Calculated properties

We ran DFT (PBEsol) on S diffusion along the coincidence interface of Rh(111) with bcc Ta(110) (6:5 surface cells in registry, relative rotation 19.5°, tantalum strained by -0.4% and -2.4%) (remark: the same calculation in r2SCAN missed its lab check; an idealized interface; may depend on the cell's width; metastable, as the host can rebuild around the defect) and found that its excess energy of the S_Rh–V_Rh defect complex over the most favorable S state there is 0.98 eV.